Calculated properties

Q: What does a mean-field microkinetic model on RPBE//rev-vdW-DF2 (worse than guessing on published processes) give for thermal ALD of Cu on Cu(111) from Cu(P(CH3)3)Cp, then NH3, then H2 (doses: 10 Pa for 2 s then 100 Pa for 10 s then 100 Pa for 10 s, with 5 s purges) (remark: this model missed its lab check; the precursor already loosens a ligand as it lands; the model has no sink for the precursor's carbon, so any that stays limits growth; no growth of Cu; that may be false, as this functional puts deposition too far uphill)?
A: The net Cu growth per cycle (100 °C) is 0.00 atoms/nm², the net Cu growth per cycle (200 °C) is 0.00 atoms/nm², the net Cu growth per cycle (300 °C) is 0.00 atoms/nm² and the net Cu growth per cycle (400 °C) is 0.0098 atoms/nm².

Q: What does RPBE give for SiC (No. 216) ((001)[110] shear loading, all other σij = 0) (remark: the same calculation in r2SCAN missed its lab check)?
A: The ideal shear strength (first peak of the true stress) is 45.0 GPa.

Task: estimate the DFT-PBEsol result for the [001] step on the (110) surface of Rh (No. 225) (obtained from the unreconstructed stepped (430) surface with single-layer steps and 9.3 Å terraces) (remark: rough, as it depends on the slab's thickness; such dipoles came out smaller than the few measured ones).
Answer: step dipole moment per period (positive if it lowers the work function) 0.022 D

Task: estimate the HSE06 (relaxed in HSE06) result for interstitial O2 in a-InGaZnO with In:Ga:Zn = 3:1:1 (void-adjacent site where it sits as triplet O2 in charge state 0, neither O bonded to a metal) (remark: a learned potential made the glass; not checked against measurements, and a related check on crystals missed; one site in one model; includes a lasting rearrangement of the glass).
Answer: transition level below conduction band (0/-2) 0.56 eV and transition level below conduction band (-1/-2) 0.74 eV

Task: estimate the HISS result for interstitial H in amorphous SnO2 (remark: a learned potential made the glass; leaves out levels buried in the valence band).
Answer: standard deviation over sites of the filled Kohn-Sham level of H (charge -1) 0.37 eV

Q: What does rev-vdW-DF2 give for the dissociation of adsorbed HI into adsorbed H and I on Ru(0001) with 9.8 preadsorbed CO per nm² (periodic surface cell of 1.02 square nanometres) (remark: this method missed its lab check on clean surfaces' barriers; the clean surface's value is doubtful; the saddle is mainly another motion than the bond's breaking)?
A: The energy of the transition state less that on the clean surface, both relative to the gas is 0.19 eV.

Task: estimate the DFT-r2SCAN result for substitutional Au on the Ga site at the As-core 30° Shockley partial in GaAs (No. 216) (Burgers vector 1/6⟨112⟩, line along ⟨110⟩, glide plane (111), core structure: glide set, with its core atoms paired along the line, one defect per 16.0 Å of line) (remark: this method missed its lab check in Si; includes the potential of a charged line, which depends on the cell).
Answer: binding energy to the dislocation (positive if they attract, Fermi level 0.1 eV above the valence band) 1.24 eV and binding energy to the dislocation (positive if they attract, Fermi level 0.65 eV above the valence band) 0.99 eV

Task: estimate the r2SCAN+rVV10 result for the band of the O-H stretch of weakly hydrogen-bonded OH bonded to Ga (one mode per cell) at the reacting site before the step O-H* + O-SiH2(NHtBu)* → (O)2SiH2* + tBuNH2 (earlier: SiH2(NHtBu)2 binds at O-H and loses NHtBu as tBuNH2) on a-InGaZnO4 terminated by OH at an areal density of 6.9 nm⁻² (slab model with a cell area of 1.2 nm²) (remark: such values missed their lab check in r2SCAN+rVV10; one small patch, and a learned potential made the glass; rough for a hydrogen-bonded group).
Answer: anharmonic wavenumber (Morse estimate) 3630 cm-1

Task: estimate the DFT-r2SCAN result for F-43m GaSb containing 5.5×10²⁰ cm⁻³ of Al_Ga defects (3.12% of Ga sites) (neutral dopant repeated periodically, cell clamped at the dopant-free r2SCAN+rVV10 lattice, SO coupling ignored) (remark: not checked against measurements).
Answer: dopant scattering potential for electrons (rms matrix element times cell volume, between states 0.89 Å⁻¹ apart and 0.14 eV from the band edge) 43 eV Å³

Task: estimate the PW6B95-D3(BJ)//ωB97X-D3(BJ) result for the gas-phase protolysis BCl3 + CH3CH2OH → BCl2OCH2CH3 + HCl.
Answer: reaction enthalpy at 298 K -69.0 kJ/mol

Q: What does LAK on r2SCAN geometries give for SrTiO3 in the cubic Pm-3m structure with 3.7% of the Sr atoms replaced by Y (6.2×10²⁰ cm⁻³) (neutral dopants in a periodic supercell, undoped r2SCAN lattice parameters, without SOC) (remark: not checked against measurements; forms that distort the whole host were lower)?
A: The Fermi level above the conduction band edge (undoped host with as many electrons in rigid bands) is 0.108 eV and the density of states at the Fermi level (undoped host with as many electrons in rigid bands) is 9.5e+21 per eV per cm³.

Task: estimate the G0W0@ωB97X-D3(BJ)//ωB97X-D3(BJ) result for gaseous Ir(EtCp)2 (name: bis(ethylcyclopentadienyl)iridium) (remark: not checked against measurements).
Answer: binding energy of occupied level 1 (counted from the highest, with levels of like energy grouped) 4.4 eV, binding energy of occupied level 2 (counted from the highest, with levels of like energy grouped) 7.4 eV, binding energy of occupied level 3 (counted from the highest, with levels of like energy grouped) 7.7 eV, binding energy of occupied level 4 (counted from the highest, with levels of like energy grouped) 7.9 eV, binding energy of occupied level 5 (counted from the highest, with levels of like energy grouped) 7.9 eV and binding energy of occupied level 6 (counted from the highest, with levels of like energy grouped) 8.0 eV

Q: What does rev-vdW-DF2 give for an ordered monolayer of the phosphonic acid C11H25O3P (R-PO(OH)2 → RPO3H* + ½ H2, R = undecyl) on bare Ir(111) surface (3.93 × 10¹⁴ molecules/cm², 1 per cell)?
A: The number of gauche bonds in the tails is 0 per cell, the mean number of bonds to the surface is 2 per molecule and the mean bond length from the molecule's O to the surface's Ir is 2.16 Å.

Task: estimate the r2SCAN with semicore states result for an O atom (bonded to 1 In, 1 Ga and 1 Zn at 1.85 to 2.08 Å) in amorphous In-Ga-Zn oxide (In:Ga:Zn = 3:2:1) (defect-free, quenched sample 7) (remark: such values missed their lab check; a learned potential made the glass).
Answer: quadrupole coupling C_Q of ¹⁷O 5.83 MHz

Q: What does HSE06 on r2SCAN geometries give for an O atom (bonded to 2 In and 1 Zn; 3.71 Å from the defect) at an O vacancy (charge +2; the missing O was bonded to 4 In; nearest metals In at 2.0 Å, In at 2.2 Å, In at 2.3 Å, In at 2.3 Å and Ga at 3.4 Å) in amorphous In-Ga-Zn oxide (In:Ga:Zn = 10:1:1) (remark: such values missed their lab check; a learned potential made the glass)?
A: The quadrupole coupling C_Q of ¹⁷O is 6.29 MHz.

Q: What does DFT-r2SCAN give for an O atom (bonded to 4 In; 2.70 Å from the defect) at an O vacancy (charge 0; the missing O was bonded to 4 In; nearest metals In at 1.9 Å, In at 1.9 Å, In at 2.3 Å, In at 2.4 Å and In at 3.8 Å) in a-InZnO (In:Zn = 5:1) (remark: such values missed their lab check; a learned potential made the glass; it may ionize in a larger cell)?
A: The quadrupole coupling C_Q of ¹⁷O is 2.87 MHz and the field-gradient asymmetry η is 0.57.

Q: What does LAK on r2SCAN geometries give for a Ga atom (bonded to 5 O at 1.88 to 2.02 Å) in amorphous oxide with a metal composition of In:Ga:Zn = 1:1:2 (defect-free quenched configuration #7) (remark: such values missed their lab check; a learned potential made the glass)?
A: The quadrupole coupling C_Q of ⁷¹Ga is 20.2 MHz.

Task: estimate the rev-vdW-DF2 result for the band of the symmetric In-O stretch of OH bonded to three In (mixed with the In-O stretch of OH bonded to Hf and In; one mode per cell) at the reacting site after the step O-H* + HfCl4 → O-HfCl3* + HCl on hydroxylated bixbyite-phase In2O3(111) with 3.4 × 10¹⁴ bridging OH per cm² (slab model with a cell area of 1.8 nm²) (remark: the product may have lower forms).
Answer: mean length of the stretching bonds 2.289 Å

Q: What does LC-ωPBE-D3(BJ)/SMD//B3LYP-D4 give for the reaction SiF3(SiH(SiH3)2)(aq) + H2O2(aq) → SiF3(OSiH(SiH3)2)(aq) + H2O(aq) (purely implicit solvation in pure water, undissociated molecules at 1 M) (remark: checked against only a few measurements)?
A: The Gibbs energy of reaction at 25 °C is -500.4 kJ/mol.

Q: What does DFT-r2SCAN give for near-interface V_O in an Al2O3/SiO2/Si(001) heterostructure (1.4 Å inside the a-SiO2 layer, measured from interface 4 at the lower Si (001) face, site with 2 Si neighbours) (remark: one site in one model; includes a wider rearrangement of the stack; the same calculation in HSE06 missed its lab check)?
A: The effective correlation energy U (charge +1) is -0.68 eV.

Task: estimate the optB88-vdW//rev-vdW-DF2 result for the reaction SiI2* → SiI* + I* on Si-terminated hexagonal MoSi2(10-11) (remark: not checked against measurements; the surface itself rearranges).
Answer: reaction energy (each species adsorbed separately) -0.51 eV

Q: What does harmonic transition-state theory on optB88-vdW//rev-vdW-DF2 give for the reaction Ni(CH2CHCH2)(Cp)* → Ni(CH2CHCH)(Cp)* + H* on Ni-terminated δ-Ni2Si(100) (axes b < a < c) precovered with 1.9 CH2CHCH2 per nm² (periodic surface cell of 1.05 square nanometres) (remark: the same calculation in rev-vdW-DF2 missed its lab check on clean surfaces' barriers; the layer rearranges into a higher form than its reference, and a lower one may exist; an adsorbate's ring lies on the surface, and has nearly left its metal; may be too fast, as any rise to the separated fragments isn't counted)?
A: The log10 of the forward rate constant in s⁻¹ (200 °C) is 6.3, the log10 of the forward rate constant in s⁻¹ (300 °C) is 7.5 and the log10 of the forward rate constant in s⁻¹ (400 °C) is 8.3.

Task: estimate the optB88-vdW on rev-vdW-DF2 geometries result for an ordered monolayer of the sulfonic acid C12H26O3S (R-SO3H → RSO3* + H*, R = dodecyl, H* on a surface anion) on uncoated rutile-phase TiO2(110) (5.23 × 10¹⁴ molecules/cm², 2 per cell) (remark: not checked against measurements; sensitive to the slab's thickness; not every molecule is bonded to the surface; protons moved, so the layer isn't quite the equation's product).
Answer: reaction energy per molecule (from the uncoated surface and the gas, negative if favourable) -2.97 eV

Q: What does G0W0@ωB97X-D3(BJ)//ωB97X-D3(BJ) give for gaseous SbCl2(NEtMe) (name: dichloro(ethylmethylamido)antimony) (remark: not checked against measurements)?
A: The binding energy of occupied level 2 (counted from the highest, with levels of like energy grouped) is 10.2 eV, the binding energy of occupied level 3 (counted from the highest, with levels of like energy grouped) is 11.2 eV, the binding energy of occupied level 4 (counted from the highest, with levels of like energy grouped) is 11.6 eV, the binding energy of occupied level 5 (counted from the highest, with levels of like energy grouped) is 12.3 eV, the binding energy of occupied level 6 (counted from the highest, with levels of like energy grouped) is 12.7 eV and the binding energy of occupied level 7 (counted from the highest, with levels of like energy grouped) is 13.0 eV.

Q: What does DFT-HSE06 give for the tetragonal (P42/nmc) phase of Hf0.75Zr0.25O2 doped with Ba on 6.25% of cation sites, with 3.12% of the O sites vacant for charge compensation (cell and ions relaxed to zero stress, single Hf23Zr7Ba2O62 SQS cell) (remark: not checked against measurements; the tetragonal cell is distorted, and is tetragonal only on average)?
A: The mean optical permittivity is 4.42.

Task: estimate the TASK on r2SCAN+rVV10 geometries result for a parallel-plate capacitor of wurtzite-type Al0.67Sc0.33N(0001) with both Mo(110) plates grounded (8 cation planes thick, ordered alloy with zigzag chains of the rarer cation, bcc Mo strained to fit the film, abrupt single-domain model, with 1/3 N removed and 1/3 O added for each outermost cation at its top interface, polarized toward the top interface) (remark: not checked against measurements).
Answer: out-of-plane electric field in the film (negative if it opposes the polarization) -1.0 MV/cm

Q: What does r2SCAN on HSE06 geometries give for a defect pair of Ca on the Ga site and Si on the Ga site in β-Ga2O3 (No. 12) (charge +1, spin 1/2, on the Ga site with 4 O at a mean 1.84 Å and the Ga site with 6 O at a mean 2.00 Å, about C1 symmetry, nucleus: O with 3 Ga at 1.84 to 1.96 Å, 2.84 Å from the atom with the most spin)?
A: The quadrupole coupling eQVzz/h of ¹⁷O is 3.77 MHz and the net spin on the atom (in its Voronoi cell) is 0.077 electrons.

Task: estimate the rev-vdW-DF2 result for the reaction SiH2Cl2* → SiH2Cl* + Cl* on Si-terminated MnP-type RhSi(011) (axes b < a < c) precovered with 4.4 CH2CHCH2 per nm² (1.58 nm² cell) (remark: this method missed its lab check on clean surfaces' barriers; the layer rearranges into a higher form than its reference, and a lower one may exist; the barrier may be too high, as the path starts above the reactants' lowest state).
Answer: reverse activation barrier from the separately adsorbed products 2.49 eV

Q: What does DFT-r2SCAN give for a C interstitial defect in InP (charge q = 0, 2S = 2) (remark: rough, as an atom is too loosely held to be harmonic)?
A: The stretching force constant between C and P (the nearest P) is 25.0 eV/Å², the stretching force constant between C and In (the nearest In) is 8.6 eV/Å² and the stretching force constant between C and In (the 2nd nearest In) is 7.8 eV/Å².

Task: estimate the LC-ωPBE-D3(BJ)/SMD//B3LYP-D4 result for NH3-mediated Ge–Si bond hydrolysis in GeH(OH)2–SiH3 (SiGe cluster model) in water (1 M etchant, 3 more waters treated explicitly, associative channel) (remark: this method missed its lab check).
Answer: Gibbs energy of the reactant complex relative to the separated reactants (25 °C) 14.7 kJ/mol, Gibbs energy of the first intermediate relative to the separated reactants (adduct, 25 °C) 52.9 kJ/mol, Gibbs energy of the second transition state relative to the separated reactants (Ge-Si breaks, 25 °C) 131.9 kJ/mol, Gibbs energy of the second intermediate relative to the separated reactants (with the bond broken and a new group on the center, 25 °C) 117.0 kJ/mol, Gibbs energy of the third transition state relative to the separated reactants (H transfer, 25 °C) 124.3 kJ/mol and Gibbs energy of the product complex relative to the separated reactants (25 °C) -1.7 kJ/mol

Task: estimate the ωB97M-V//r2SCAN+rVV10 result for the ligand transfer F* + B(OCH3)3 → OCH3* + BF(OCH3)2, which hands OCH3 to a top Hf atom (originally bonded to 5 F and 3 O) on fluorinated (-111)-oriented slab of monoclinic HfO2 with 18.3 × 10¹⁴ fluorine atoms per cm² (in-plane supercell area: 1.31 nm2) (remark: not checked against measurements; other bonds change too; the product has a lower form; the starting site has a lower form; the surface is metastable, as it has a lower form).
Answer: reaction energy (from the separated reactants to the separated products) 0.12 eV and desorption energy of the gaseous product 0.75 eV

Q: What does PBEsol ΔSCF on r2SCAN+rVV10 geometries give for an F atom (bonded to C; one of 6 alike) of intact adsorbed octafluorocyclobutane on clean (-111) face of ZrO2 in the monoclinic phase (adsorbed at an areal density of 0.75/nm²) (remark: not checked against measurements)?
A: The core-level F 1s binding-energy shift (relative to F bonded to C in gaseous C4F8) is -0.40 eV.